Simulation summary

| Formula | Symmetry | Case | Theory | Remark | Result |
|---|---|---|---|---|---|
| Li4SrSe2I2 | P4/mmm | +3% shear deformation between [001] and [100] | PET-OMat-S (machine-learned potential) | - | E(ε) − E(0) 0.640 meV atom⁻¹; shear stress component 0.246 GPa |
| Ba2ZrTiO6 | P4/mmm | -1.5% uniaxial strain along [110] | PBEsol | - | E(ε) − E(0) 2.593 meV atom⁻¹; tension-positive uniaxial stress -3.978 GPa |
| cubic Cs3Sb | - | +2.4% [110] uniaxial strain, lateral dimensions fixed | PBEsol | - | E(ε) − E(0) 1.785 meV atom⁻¹; tension-positive uniaxial stress 0.519 GPa |
| MgMnSeTe | Pm | uniaxial strain ∥ [001]: +1% | PET-OMat-S (machine-learned potential) | - | E(ε) − E(0) 0.524 meV atom⁻¹; tension-positive uniaxial stress 0.702 GPa |
| half-Heusler TiPtGe | - | (111) in-plane biaxial strain of +1%, no out-of-plane cell relaxation | PET-MAD-S 1.6 (machine-learned potential) | - | E(ε) − E(0) 3.973 meV atom⁻¹; average in-plane stress (σ_xx + σ_yy)/2 (tensile > 0) 3.518 GPa |
| beta-Ga2O3 | - | uniaxial strain ∥ [100]: +3% | GFN1-xTB (tight binding) | - | E(ε) − E(0) 3.003 meV atom⁻¹; tension-positive uniaxial stress 2.741 GPa |
| SnPbGe2 | P-4m2 | -2% uniaxial strain along [001] | PBEsol | - | E(ε) − E(0) 1.850 meV atom⁻¹; tension-positive uniaxial stress -0.925 GPa |
| antifluorite Be2Si | - | -1% biaxial strain parallel to (001) | SevenNet-l3i5 (machine-learned potential) | - | E(ε) − E(0) 0.389 meV atom⁻¹; average in-plane stress (σ_xx + σ_yy)/2 (tensile > 0) -0.484 GPa |
| Ta3W2C5 (tantalum tungsten carbide) | C2/m | -1.5% biaxial strain parallel to (001) | PET-OMat-S (machine-learned potential) | - | E(ε) − E(0) 7.190 meV atom⁻¹; average in-plane stress (σ_xx + σ_yy)/2 (tensile > 0) -8.552 GPa |
| rock-salt AgCl | Fm-3m | -2% biaxial strain parallel to (111) | MACE-MPA-0 (machine-learned potential) | - | E(ε) − E(0) 1.661 meV atom⁻¹; average in-plane stress (σ_xx + σ_yy)/2 (tensile > 0) -0.592 GPa |
| Si3GeSn2 | Imm2 | uniaxial strain ∥ [010]: +1.5% | GFN1-xTB (tight binding) | - | E(ε) − E(0) 1.295 meV atom⁻¹; tension-positive uniaxial stress 1.052 GPa |
| KInTe2 | I4/mcm | +3% biaxial strain in the (110) plane | PET-MAD-S 1.6 (machine-learned potential) | - | E(ε) − E(0) 8.619 meV atom⁻¹; average in-plane stress (σ_xx + σ_yy)/2 (tensile > 0) 1.232 GPa |
| K2AgGaCl6 (potassium silver gallium chloride) | Fm-3m | (111) in-plane biaxial strain of -1.5%, no out-of-plane cell relaxation | PET-OMAD-S (machine-learned potential) | - | E(ε) − E(0) 2.765 meV atom⁻¹; average in-plane stress (σ_xx + σ_yy)/2 (tensile > 0) -1.231 GPa |
| MgSiNSb | P3m1 | uniaxial strain ∥ [0001]: -1% | revPBE | - | E(ε) − E(0) 0.645 meV atom⁻¹; tension-positive uniaxial stress -1.031 GPa |
| Al2CS | R3m | +1% [1-100] uniaxial strain, lateral dimensions fixed | PBEsol | - | E(ε) − E(0) 1.059 meV atom⁻¹; tension-positive uniaxial stress 2.196 GPa |
| In2GaAlO6 (indium gallium aluminum oxide) | P-6m2 | -0.75% biaxial strain parallel to (0001) | PBEsol | - | E(ε) − E(0) 1.506 meV atom⁻¹; average in-plane stress (σ_xx + σ_yy)/2 (tensile > 0) -2.524 GPa |
| SnGe6Pb | Pm | -2% biaxial strain in the (100) plane | GFN1-xTB (tight binding) | - | E(ε) − E(0) 6.977 meV atom⁻¹; average in-plane stress (σ_xx + σ_yy)/2 (tensile > 0) -2.125 GPa |
| Hf2CN | C2/m | uniaxial strain ∥ [100]: -3% | PET-OMat-S (machine-learned potential) | - | E(ε) − E(0) 13.28 meV atom⁻¹; tension-positive uniaxial stress -11.78 GPa |
| InGaP2 (indium gallium phosphide) | Cm | -0.5% biaxial strain parallel to (001) | PBEsol | - | E(ε) − E(0) 0.506 meV atom⁻¹; average in-plane stress (σ_xx + σ_yy)/2 (tensile > 0) -0.660 GPa |
| Hf3Zr2N5 (hafnium zirconium nitride) | Immm | uniaxial strain ∥ [010]: -4.5% | PET-OMAD-S (machine-learned potential) | - | E(ε) − E(0) 46.55 meV atom⁻¹; tension-positive uniaxial stress -31.01 GPa |
| B2 TiFe | - | +3.6% biaxial strain parallel to (001) | EAM (force field) | - | E(ε) − E(0) 14.82 meV atom⁻¹; average in-plane stress (σ_xx + σ_yy)/2 (tensile > 0) 4.785 GPa |
| CrFeAl2Ge2 (chromium iron aluminum germanide) | P-4m2 | +3% biaxial strain parallel to (100) | PET-OMat-S (machine-learned potential) | - | E(ε) − E(0) 18.23 meV atom⁻¹; average in-plane stress (σ_xx + σ_yy)/2 (tensile > 0) 5.898 GPa |
| TaMoS2Se2 | P3m1 | (0001) in-plane biaxial strain of +3%, no out-of-plane cell relaxation | PBE+D3(BJ) | - | E(ε) − E(0) 23.95 meV atom⁻¹; average in-plane stress (σ_xx + σ_yy)/2 (tensile > 0) 6.485 GPa |
| Ti2ZrNbGe2Si6 | C222 | +1.6% biaxial strain parallel to (010) | r²SCAN | doubtful | E(ε) − E(0) 6.964 meV atom⁻¹ |
| delafossite LaCuO2 | - | -0.75% biaxial strain parallel to (0001) | PBE | - | E(ε) − E(0) 1.072 meV atom⁻¹; average in-plane stress (σ_xx + σ_yy)/2 (tensile > 0) -1.245 GPa |
| orthorhombic perovskite BaTiO3 | - | uniaxial strain ∥ [010]: +1.5% | PBE | - | E(ε) − E(0) 1.273 meV atom⁻¹; tension-positive uniaxial stress 2.311 GPa |
| Zn2SSe | P-4m2 | -1.5% uniaxial strain along [100], other dimensions held | Stillinger-Weber (force field) | - | E(ε) − E(0) 1.891 meV atom⁻¹; tension-positive uniaxial stress -1.998 GPa |
| Mg2ZnCl6 (magnesium zinc chloride) | C2/m | +1% biaxial strain parallel to (100) | SevenNet-0+D3(BJ) (machine-learned potential) | - | E(ε) − E(0) 0.615 meV atom⁻¹; average in-plane stress (σ_xx + σ_yy)/2 (tensile > 0) 0.429 GPa |
| ScAlO3 (scandium aluminum oxide) | C2/m | -2.25% biaxial strain parallel to (001) | PET-OMAD-S (machine-learned potential) | - | E(ε) − E(0) 11.31 meV atom⁻¹; average in-plane stress (σ_xx + σ_yy)/2 (tensile > 0) -8.037 GPa |
| 27R-SiC | - | +1% biaxial strain parallel to (0001) | PET-MAD-S 1.6 (machine-learned potential) | - | E(ε) − E(0) 3.466 meV atom⁻¹; average in-plane stress (σ_xx + σ_yy)/2 (tensile > 0) 5.301 GPa |
| CdHgS2 (cadmium mercury sulfide) | Pmm2 | -2% biaxial strain parallel to (100) | PBE | - | E(ε) − E(0) 5.704 meV atom⁻¹; average in-plane stress (σ_xx + σ_yy)/2 (tensile > 0) -1.618 GPa |
| baddeleyite (ZrO2) | - | +0.8% biaxial strain parallel to (100) | PBE | - | E(ε) − E(0) 1.545 meV atom⁻¹; average in-plane stress (σ_xx + σ_yy)/2 (tensile > 0) 2.837 GPa |